First-principles data

Cu2In2STe3 (C2, #5) was studied in r²SCAN+rVV10, where its energy offset between the first and second valence bands equals 0.01 eV.

NaRb7Si8 (Pa-3, #205) was studied in r2SCAN, where its enthalpy of formation equals -0.13 eV/atom.

ErO2ScSe (P21/m, #11) was studied in r2SCAN, where its enthalpy of formation equals -3.36 eV/atom.

KMg2P2Rb (P4mm, #99) was studied in r²SCAN+rVV10 shifted to the HSE06 gap, where its refractive index for 589 nm light polarised normal to the c axis equals 2.66 and its n (E ∥ c, λ = 589 nm) equals 2.61.

Within r2SCAN, GaPdSc (P63/mmc, #194) is found to have a dNN(Pd–Ga) of 2.54 Å and a dNN(Sc–Pd) of 2.97 Å.

Within r2SCAN, Hf2TiPd4As4 (Pm) is found to have a dNN(Pd–As) of 2.44 Å, a dNN(Hf–As) of 2.64 Å and a dNN(Ti–As) of 2.66 Å.

Within r2SCAN, MgW2Ir3 (P4/mmm) is found to have a volume-specific absorption cross-section σ_abs/V of a small sphere in H₂O (400–700 nm) of 9.8 μm²/μm³ and a volume-specific absorption cross-section σ_abs/V of a small sphere in H₂O (700–1350 nm) of 4.9 μm²/μm³.

CuNiSc (Cmcm, #63) was studied in r2SCAN, where its DOS(EF) equals 0.67 per eV per atom.

FeMg30O32Zn (P4/mmm, #123) was studied in r²SCAN+U, where its ΔE_hull equals 5 meV/atom and its density equals 3.78 g/cm³.

Within r2SCAN, Ag3CaF12 (R-3c, #167) is found to have a 4d-projected local density of states at the Fermi level per eV per silver atom of 0.79, a 3d-projected local density of states at the Fermi level per eV per calcium atom of 0.023 and a 2p-projected local density of states at the Fermi level per eV per fluorine atom of 0.84.

C8H8Br4 (P21/c) was studied in r²SCAN+rVV10, where its electron density-of-states effective mass equals 8.2 m₀, its conduction-band effective DOS at 300 K equals 5.9e+20 cm⁻³, its energy of the next conduction band above the lowest one equals 0.00 eV, its hole mass equals 1.7 m₀, its mdh* equals 1.8 m₀ and its effective density of states in the valence band at 300 K equals 6.3e+19 cm⁻³.

SrCaAg2 (P4/mmm) was studied in r2SCAN, where its wavelength of the reflectance dip equals 630 nm and its dip reflectivity R_dip equals 44 %.

Within r2SCAN, Ni9Al3C (P4/mmm) is found to have a bare conduction-electron plasma energy Ep of 2.17 eV, a lowest of the three principal unscreened plasma energies of 1.70 eV, a lowest plasmon frequency of 18.26 eV, a plasmonic figure of merit −ε′/ε″ at 633 nm of 0.51, a solar absorptance at zero transmittance of 37 % and a VLT (10 nm film) of 30 %.

Within r²SCAN shifted to the HSE06 gap, Ac2CuOP2 (C2/m, #12) is found to have a refractive index along the b axis at 589 nm of 3.21, a refractive index at 589 nm for light polarized almost perpendicular to the bc plane of 2.97 and a principal index of refraction at λ = 589 nm with vibration direction 3° from c of 3.37.

NpRb2Se4Y (P2/m, #10) was studied in r²SCAN+rVV10, where its average QTAIM atomic volume of Rb equals 28.4 Å3, its average QTAIM atomic volume of Y equals 15.6 Å3, its average QTAIM atomic volume of Np equals 22.3 Å3 and its average QTAIM atomic volume of Se equals 38.6 Å3.

FeSi-type cobalt monogermanide was studied in r2SCAN, where its DOS(EF) equals 0.25 per eV per atom.

Sc4In (I4/mmm) was studied in r2SCAN, where its wavelength of the reflectance dip equals 410 nm and its dip reflectivity R_dip equals 42 %.

Within r²SCAN+U, F12Mn3NaRb2 (P-1, #2) is found to have an elastic constant C44 of 21.4 GPa, an elastic constant C55 of 21.5 GPa, an elastic constant C66 of 16.0 GPa, an elastic constant C14 of -0.5 GPa, an elastic constant C15 of -6.1 GPa and an elastic constant C16 of 2.6 GPa.

Within r²SCAN+U, BaW3O9 (Pmma) is found to have a mean atomic volume of 14.1 Å^3/atom.

Within r²SCAN+U, Ca2MnO6Pu (R-3, #148) is found to have an enthalpy of formation of -2.96 eV/atom.

BiCo2BP2O10 (P21/m) was studied in r²SCAN+U shifted to the HSE06 gap, where its principal index of refraction at λ = 589 nm with vibration direction 17° from c equals 1.85, its refractive index along the b axis at 589 nm equals 1.87 and its 589 nm refractive index along an indicatrix axis inclined at 35° to a equals 1.87.

Within r²SCAN+rVV10, C21H12ClN3O (P-1, #2) is found to have a ΔE_hull of 326 meV/atom, a cohesive energy Ec of 5.43 eV/atom and a density of 1.42 g/cm³.

Al2BaZn (R-3m, #166) was studied in r2SCAN, where its dNN(Zn–Al) equals 2.61 Å and its dNN(Ba–Al) equals 3.54 Å.

Within r2SCAN, FePd5P (P4/mmm) is found to have an enthalpy of formation of -0.38 eV/atom.